Simulation summary

Mg₂CdTe₃ (Cc), interstitial H atom (Hᵢ), growth conditions giving the lowest defect formation energy
functional: r2SCAN+rVV10 with HSE06 band edges
energy of defect formation with the Fermi level at the gap centre: 1.98 eV

NaBS2 (R-3c), (11-20) surface, ending in Na2S over S
functional: r2SCAN meta-GGA
isotropic part of the surface stress tensor (positive for tension): 0.0 N/m

ScTe(10-11) slab (P6₃/mmc), a half layer of Te termination above Te and Sc
functional: r2SCAN meta-GGA
electron work function: 3.7 eV

GaSe (P-6m2), N dopant on a Se site (N_Se), 2i site at (2/3, 1/3, 0.15)
functional: r2SCAN+rVV10 with HSE06 band edges
luminescence band width at room temperature for capture of an electron by the defect with charge 0: 0.23 eV

c-BN, complex formed by a S dopant on a N site and a vacant N site (S_N–Va_N)
functional: HSE06 hybrid DFT
remark: S_N–v_N(-2) can rearrange into a lower defect; S_N–v_N(-2) has rearranged away from the named sites; S_N–v_N can rearrange into a lower defect
metastable ε(−1/−2) − Ev: 4.33 eV
metastable Ec − ε(−1/−2): 1.46 eV

(Ba₀.₃₅Sr₀.₆₅)₂CuO₃ (Immm), randomly substituted solid solution
functional: r2SCAN meta-GGA
ΔEf: -2.3 eV per atom

Co₄Pt₅ (I4/mmm), single zinc impurity atom
functional: r2SCAN meta-GGA
remark: it replaces Co; with a chemical potential of -0.1 eV for the replaced atom
solution enthalpy referenced to the pure solute element: -0.74 eV

Ca₂SbF(001) slab (Cmce), a half layer of Ca termination above F
functional: r2SCAN+rVV10
energy separation of unfilled surface states below the conduction-band bottom: 0.74 eV
isotropic part of the surface stress tensor (positive for tension): 0.3 N/m

Ni₂CrSe₆ (C2/m)
functional: r2SCAN+rVV10
net moment μ_net of the free-standing layer: 2.71 μB per formula unit
layer thickness between outermost atomic planes: 2.93 Å
interlayer spacing in the crystal: 5.64 Å
shortest interatomic distance between layers: 3.46 Å

Sc₂AsSe (P6₃/mmc), neutral vacant Sc site (Va_Sc), μ_Sc at the Sc-rich limit
functional: r2SCAN meta-GGA
unrelaxed defect formation energy: 2.64 eV
change in net magnetic moment: 0.0 μ_B

BaAuSF (Cmme), K dopant on a Ba site (K_Ba), growth conditions giving the lowest defect formation energy
functional: r2SCAN with HSE06 band edges
charge-state 0 formation energy (EF at the VB maximum): 0.48 eV
charge-state -1 formation energy (EF at the VB maximum): 0.53 eV

MgZnSe₂(112) slab (P-4m2), MgZnSe₂ termination above MgZnSe₂
functional: r2SCAN+rVV10
specific surface energy: 0.6 J/m²

ZrTiN₂(10-14) slab (R-3m), ZrTiN₂ termination above ZrTiN₂
functional: r2SCAN meta-GGA
electron work function: 2.4 eV

SiS₂ (P2₁/c), Mn dopant on a Si site (Mn_Si)
functional: r2SCAN+rVV10 with HSE06 band edges
acceptor ionization energy (0/−1): 1.77 eV
Ec − ε(0/−1): 2.31 eV
ε(−1/−2) − Ev: 3.00 eV
Ec − ε(−1/−2): 1.08 eV

PbHI₃ (P-1)
functional: r2SCAN+rVV10
hull distance: 43 meV atom⁻¹
cohesive energy: 2.36 eV per atom
volumetric mass density: 5.20 g/cm3
E_form (SOC): -0.343 eV per atom

Ca2FeRhO6 (P-1), (010) surface, ending in O (out of CaO2) over Rh
functional: r2SCAN meta-GGA
electron work function: 5.5 eV